Simulation summary

| Compound | Space group | Method | net magnetization [μB/atom] |
|---|---|---|---|
| tantala (Ta2O5) | Pmmn | HSE06 | 0.0 |
| AsPSe3 | P21/c | r2SCAN+rVV10 | 0.0 |
| HfAgCsTe2Se | P21/m | r2SCAN+rVV10 | 0.0 |
| AlMg2Ca2LiN4 | C2/m | r2SCAN | 0.0 |
| Ni3La2 | Cmce | r2SCAN | 0.0 |
| (NH4)2InCl5·H2O | Pnma | r2SCAN+rVV10 | 0.0 |
| PbSb | Cmcm | r2SCAN+rVV10 | 0.0 |
| 2H-barium nickelate | P63/mmc | r2SCAN | 0.0 |
| Sr2HgGe3P6O24 | C2/m | r2SCANh | 0.0 |
| Ca7Bi2S10 | P1 | r2SCAN | 0.0 |
| W3Ti2N5 | Amm2 | r2SCAN | 0.0 |
| Al4W6Ge3Si4 | I4/mmm | r2SCAN | 0.0 |